r²SCAN+rVV10 run on Ca2Pd4SnSi3 (P-4m2), In substituting for Sn, 1 in 4 finished: substitution energy E_sub = 0.01 eV
mBEEF run on InBiS, iodine on the sulfur site in a sheet, 1 out of 12 (remark: doubtful: it includes the strain energy of another functional's geometry) finished: substitution energy E_sub = 1.27 eV
HSE06 run on Fr2PtCl6 (Fm-3m), Br substituting for Cl, 1 in 24 (remark: doubtful: it includes the strain energy of another functional's geometry) finished: substitution energy E_sub = 0.22 eV
SOGGA11 run on Hf4Zr3C3N4 (Cm), P substituting for C (site 2 of 3), 1 in 9 (remark: doubtful: it includes the strain energy of another functional's geometry) finished: substitution energy E_sub = 1.49 eV
SevenNet-0+D3(BJ) (machine-learned potential) run on Cs2Ag2TiS4 (P4_2/mcm, no. 132), antimony on the titanium site, 1 out of 4 finished: substitution energy E_sub = 4.18 eV
r²SCAN+SOC run on La3Pt9AlB2 (P-3m1, no. 164), lutetium on the lanthanum site (6-fold site), 1 out of 6 (remark: doubtful: it includes the strain energy of another functional's geometry) finished: substitution energy E_sub = 0.26 eV
PET-MAD-S 1.6 (machine-learned potential) run on InAt3 (C2/m), Mg substituting for In, 1 in 8 (remark: doubtful: it includes the strain energy of another functional's geometry) finished: substitution energy E_sub = -1.12 eV
PBEsol run on CrB-type scandium monosilicide, titanium on the scandium site, 1 out of 14 finished: substitution energy E_sub = 0.39 eV
r²SCAN+rVV10 run on CuAu-type NbIr, chromium on the niobium site, 1 out of 16 finished: substitution energy E_sub = 0.89 eV
r²SCAN run on Pt2Cu (P3m1), Ag substituting for Cu (next to 3 Cu and 9 Pt), 1 in 12 finished: substitution energy E_sub = 0.34 eV
TM run on SnSi2As4 (P-42m), Al substituting for Sn, 1 in 4 (remark: doubtful: it includes the strain energy of another functional's geometry) finished: substitution energy E_sub = -0.11 eV
r²SCAN run on Sr4Zn (I4/mmm, no. 139), lithium on the zinc site, 1 out of 5 finished: substitution energy E_sub = 0.38 eV
PBEsol run on Y2RhNi3Ga4 (C222, no. 21), mercury on the gallium site (site 1 of 3), 1 out of 12 finished: substitution energy E_sub = 1.09 eV
PBEsol run on Sc6Sn2Si (P31m, no. 157), niobium on the scandium site (12-fold site), 1 out of 18 finished: substitution energy E_sub = 0.50 eV
SOGGA11 run on Al6PAsSb4 (P1), Pb substituting for Al (site 6 of 6), 1 in 24 (remark: doubtful) finished: substitution energy E_sub = 1.86 eV
SevenNet-0 (machine-learned potential) run on Ba3ScIr2O9 (P-3m1, no. 164), potassium on the barium site (site 1 of 2), 1 out of 6 finished: substitution energy E_sub = 2.97 eV
PBEsol run on β-MoGe2 (I4/mmm), In substituting for Ge, 1 in 18 finished: substitution energy E_sub = 1.12 eV
PET-MAD-S 1.6 (machine-learned potential) run on PdAu2In (I-4m2, no. 119), zinc on the indium site, 1 out of 8 finished: substitution energy E_sub = 0.18 eV
PBEsol run on Si4GeSn3 (Pmm2, no. 25), cobalt on the silicon site (site 3 of 3), 1 out of 16 finished: substitution energy E_sub = 0.64 eV
PBEsol run on ZrPtGe (P6_3mc, no. 186), tin on the germanium site, 1 out of 12 finished: substitution energy E_sub = 0.45 eV
r²SCAN+SOC run on V7Pt (I4/mmm, no. 139), niobium on the vanadium site (next to 4 Pt and 10 V), 1 out of 28 finished: substitution energy E_sub = 0.17 eV
PBEsol run on Y3GeTe2 (C2/m, no. 12), chlorine on the tellurium site (site 1 of 3), 1 out of 12 finished: substitution energy E_sub = -0.02 eV
r²SCAN run on ScGaMgO4 (R3m, no. 160), aluminum on the magnesium site, 1 out of 4 finished: substitution energy E_sub = 0.47 eV
LDA run on magnesium boron nitride (P4/mmm, no. 123), zinc on the boron site, 1 out of 8 (remark: doubtful: it includes the strain energy of another functional's geometry) finished: substitution energy E_sub = 2.37 eV